SrLaAg2Sn2 (space group P-3m1) was studied in SevenNet-l3i5 (machine-learned potential), where its Hill shear modulus equals 18.50 GPa, its E_VRH equals 48.88 GPa, its C11 equals 88.37 GPa, its C12 equals 39.84 GPa, its C13 equals 31.87 GPa and its C33 equals 48.98 GPa.

Sr2Pt2Sn (space group Immm) was studied in DFT (PBEsol), where its room-temperature resistivity equals 31.8 μΩ-cm.

Within PET-MAD-S 1.6 (machine-learned potential), LaPt2Zn3 (space group P6/mmm) is found to have a wavenumber of the lowest-lying optical phonon at the Brillouin zone centre (negative if imaginary) of 83.52 cm-1.

Within PET-OMat-S (machine-learned potential), Ga2AlAs3 (space group Cmc21) is found to have a formation enthalpy of -0.38 eV/atom.

Within rMS-RPBEl, RuPt3Ni2 (space group P3m1) is found to have a formation enthalpy of 0.04 eV/atom.

Within r2SCAN meta-GGA, Ba3Zn2As4 (space group C2/m) (on the lattice of Ba3Zn2P4) is found to have a wavenumber of the lowest-lying optical phonon at the Brillouin zone centre (negative if imaginary) of 62.79 cm-1.

Within PET-OMat-S (machine-learned potential), Zn2SiGePAs3 (space group P1) is found to have a wavenumber of the lowest-lying optical phonon at the Brillouin zone centre (negative if imaginary) of 79.11 cm-1.

TaWGeSi3 (space group P4mm) was studied in AM05, where its theoretical energy band gap equals 0.00 eV.

Within HSE06 hybrid DFT, W2RuCu (space group Cmmm) (on the lattice of W2RuPt) (remark: doubtful) is found to have a Fermi-surface average of vF of 6.007 10⁵ m/s.

Within DFT (PBEsol), V2CO (space group P4/mmm) (remark: not the ground state) is found to have a longitudinal sound velocity vl (polycrystalline) of 8.702 km s⁻¹, an isotropic aggregate VS of 4.730 km s⁻¹ and a Debye characteristic temperature from elastic data of 762.0 K.

Within rVV10, TaWV2S8 (space group Pmm2) (remark: without LO-TO splitting) is found to have a highest Γ-point phonon frequency of 395 cm-1.

Within HISS+SOC, SrAg2Te2 (space group P-3m1) is found to have a theoretical lowest direct bandgap of 1.817 eV and a direction-averaged hole mass mh (harmonic mean) of 0.246 mₑ.